{"formula": "ZrCl4", "sg": "P2/c", "xc": "PBE+D3(BJ)", "remark": "doubtful", "mean electron mass [m_e]": 3.16}
{"formula": "Ag5CuGaSn", "sg": "#25", "xc": "revPBE+D3(BJ)", "density of states within about 0.2 eV of the Fermi level [states/eV per atom]": 0.267}
{"formula": "zincblende GeSi", "xc": "PET-OMat-S (machine-learned potential)", "volume [Å³/atom]": 22.0}
{"formula": "Au4Ag", "sg": "C2/m", "case": "+1.5% uniaxial strain along [010], other dimensions held", "xc": "DFT (PBE)", "density of states within about 0.2 eV of the Fermi level [states/eV per atom]": 0.272}
{"formula": "CNNbW", "sg": "#25", "xc": "MS2", "calculated band gap [eV]": 0.00}
{"formula": "C8GeSi7", "sg": "#156", "case": "+2% uniaxial strain along [0001]", "xc": "r2SCAN meta-GGA", "hole mass (harmonic mean over directions) [m_e]": 0.574, "energy relative to the unstrained cell [meV/atom]": 7.040, "uniaxial stress, positive in tension [GPa]": 10.58}
{"formula": "O5SnW", "sg": "#107", "case": "at 3 GPa", "xc": "SevenNet-l3i5 (machine-learned potential)", "volume [Å³/atom]": 18.6}
{"formula": "In3Si2Y", "sg": "#191", "xc": "DFT (PBEsol)", "energy of formation [eV/atom]": 0.15}